## amorphous Zn38Ge30W20Ga12 oxide
r2SCAN with HSE06's shift results
remark: a learned potential made the glass
calculated optical band gap (Tauc): 4.15 eV
refractive index (633 nm): 1.884

## a-Ge–Si–Te–Se (12 at.% Ge, 21 at.% Si, 38 at.% Te and 29 at.% Se)
r2SCAN with HSE06's shift results
remark: a learned potential made the glass; this method failed a lab check: Tauc gap, between like materials
calculated optical band gap (Tauc): 1.08 eV

## a-La-Zr-O-N (cation ratio La:Zr = 75:25, N/(N+O) = 0.08)
r2SCAN with HSE06's shift results
remark: a learned potential made the glass
calculated optical band gap (Tauc): 3.74 eV
refractive index (633 nm): 2.143

## a-SiYAlO$_x$ (Si:Y:Al = 57:30:13)
r2SCAN with HSE06's shift results
remark: a learned potential made the glass
calculated optical band gap (Tauc): 6.47 eV
refractive index (633 nm): 1.675